Computed values

Cs₂CrCl₅·4H₂O (C2/c) by r²SCAN+U → valence band edge splitting ΔE_v between spin channels 0.30 eV, width of the fully spin-polarized energy window above the CBM 0.94 eV
PuV₃O₉ (C2/c) by r²SCAN+U → valence band edge splitting ΔE_v between spin channels 2.52 eV, width of the fully spin-polarized energy window above the CBM 0.19 eV
KYb₂F₇ (Cmmm) by r2SCAN → valence band edge splitting ΔE_v between spin channels 1.01 eV, width of the fully spin-polarized energy window above the CBM 4.58 eV
C₆H₈GdNO₉S (P1̄) by r²SCAN+rVV10 → valence band edge splitting ΔE_v between spin channels 0.01 eV, width of the fully spin-polarized energy window above the CBM 0.01 eV
Rb₂UIBr₅ (Cm) by r²SCAN+U → valence band edge splitting ΔE_v between spin channels 0.58 eV, width of the fully spin-polarized energy window above the CBM 1.04 eV
Li₂Ti₂(PO₄)₃ (Pbcn) by r²SCAN+U → valence band edge splitting ΔE_v between spin channels 2.73 eV, width of the fully spin-polarized energy window above the CBM 1.28 eV
V₂O₃F (C2) by r²SCAN+U → valence band edge splitting ΔE_v between spin channels 1.81 eV, width of the fully spin-polarized energy window above the CBM 1.23 eV
V₂O₃(OH)₂ (C2/m) by r²SCAN+U+rVV10 → valence band edge splitting ΔE_v between spin channels 1.32 eV, width of the fully spin-polarized energy window above the CBM 0.84 eV
Li₂SrNpF₈ (C2) by r²SCAN+U → valence band edge splitting ΔE_v between spin channels 2.07 eV, width of the fully spin-polarized energy window above the CBM 0.88 eV
RbVF₄·2H₂O (C2/c) by r²SCAN+U → valence band edge splitting ΔE_v between spin channels 3.12 eV, width of the fully spin-polarized energy window above the CBM 1.25 eV
LiAgUCl₆ (P3̄1c) by r²SCAN+U → valence band edge splitting ΔE_v between spin channels 0.50 eV, width of the fully spin-polarized energy window above the CBM 0.94 eV
BaSr₂Mn₂Si₄O₁₄ (C2) by r²SCAN+U → valence band edge splitting ΔE_v between spin channels 0.69 eV, width of the fully spin-polarized energy window above the CBM 1.80 eV
K3NaU3S8 (R-3m) by r²SCAN+rVV10 → valence band edge splitting ΔE_v between spin channels 1.41 eV, width of the fully spin-polarized energy window above the CBM 0.92 eV
HgCrPuO6 (C2/c) by r²SCAN+U → valence band edge splitting ΔE_v between spin channels 0.99 eV, width of the fully spin-polarized energy window above the CBM 0.64 eV
Ga₂CrVO₆ (R3) by r²SCAN+U → valence band edge splitting ΔE_v between spin channels 2.15 eV, width of the fully spin-polarized energy window above the CBM 1.08 eV
FeTcF₆ (P1̄) by r²SCAN+U → valence band edge splitting ΔE_v between spin channels 1.95 eV, width of the fully spin-polarized energy window above the CBM 0.91 eV
Na₃TiF₆ (P2₁/c) by r²SCAN+U → valence band edge splitting ΔE_v between spin channels 4.68 eV, width of the fully spin-polarized energy window above the CBM 0.66 eV
K₄AmO₄ (C2/m) by r2SCAN → valence band edge splitting ΔE_v between spin channels 1.86 eV, width of the fully spin-polarized energy window above the CBM 0.03 eV
Li₃LaCe₂S₆ (C2/m) by r2SCAN → valence band edge splitting ΔE_v between spin channels 1.92 eV, width of the fully spin-polarized energy window above the CBM 0.13 eV
BaSrAmHfO₆ (P1̄) by r2SCAN → valence band edge splitting ΔE_v between spin channels 1.51 eV, width of the fully spin-polarized energy window above the CBM 1.85 eV
HgCrNpO₆ (C2/c) by r²SCAN+U → valence band edge splitting ΔE_v between spin channels 0.65 eV, width of the fully spin-polarized energy window above the CBM 1.47 eV
Er2V2O7 (Fd-3m) by r²SCAN+U → valence band edge splitting ΔE_v between spin channels 1.25 eV, width of the fully spin-polarized energy window above the CBM 1.00 eV
NaLi₂PdF₈ (P2/m) by r2SCAN → valence band edge splitting ΔE_v between spin channels 0.00 eV, width of the fully spin-polarized energy window above the CBM 1.27 eV
ZnCoMnF6 (P-31c) by r²SCAN+U → valence band edge splitting ΔE_v between spin channels 1.37 eV, width of the fully spin-polarized energy window above the CBM 0.32 eV